Simulation summary

Within r2SCAN, In substituting for Co in MnCo2Ge (Fm-3m) (1 in 16) is found to have a density of states within about 0.4 eV of the Fermi level of 0.300 states/eV per atom, a net spin moment of the cell of 44 μB and a largest spin moment on one atom of 3.426 μB.

Within LDA, neutral Mo on the W site (MoW) in WMoC (No. 164) (cell size N_atoms = 24) is found to have a density of states within about 0.4 eV of the Fermi level of 0.506 states/eV per atom.

Within PBEsol, neutral vanadium on the Fe site in V2FeGa (No. 40) (cell size N_atoms = 32) is found to have a density of states within about 0.4 eV of the Fermi level of 0.796 states/eV per atom.

Neutral Cu on the Co site (CuCo) in TaCo4Cu (No. 216) (cell size N_atoms = 24) was studied in PBEsol, where its density of states within about 0.4 eV of the Fermi level equals 1.184 states/eV per atom, its spin polarisation near the Fermi level equals -36.82 %, its net spin moment of the cell equals 8.23 μB and its largest spin moment on one atom equals 0.703 μB.